{"compound": "Mo3Cd", "space_group": "Pm-3n", "method": "r2SCAN+D3(BJ)-ATM+SOC", "formation energy [eV per atom]": 0.35}
{"compound": "MnMoIr6", "space_group": "P-6m2", "system": "1 + 1 superlattice", "method": "MS2", "remark": "doubtful: it includes the strain energy of another functional's geometry", "formation energy [eV per atom]": -0.24}
{"compound": "B1 InP", "method": "HSE06", "remark": "doubtful: it includes the strain energy of another functional's geometry", "formation energy [eV per atom]": 0.00, "experiment": "InP (F-43m): formation enthalpy -88.7 kJ/mol, or -0.46 eV/atom (298 K)"}
{"compound": "AuGaS2", "space_group": "I-42d", "method": "r²SCAN", "formation energy [eV per atom]": -0.45}
{"compound": "La2FeRuGe2", "space_group": "P-4m2", "system": "superlattice, 1/1 stacking", "method": "AM05", "remark": "doubtful: it includes the strain energy of another functional's geometry", "formation energy [eV per atom]": -0.56}
{"compound": "cubic perovskite CaNbO3", "space_group": "Pm-3m", "method": "r²SCAN", "formation energy [eV per atom]": -2.97}
{"compound": "In2Al2PNSb2", "space_group": "P-4m2", "system": "superlattice, 2/2 stacking", "method": "r²SCAN", "formation energy [eV per atom]": -0.14}
{"compound": "ZrHfCrSe", "space_group": "Amm2", "system": "1 + 1 superlattice", "method": "MS2", "remark": "doubtful: it includes the strain energy of another functional's geometry", "formation energy [eV per atom]": -0.34}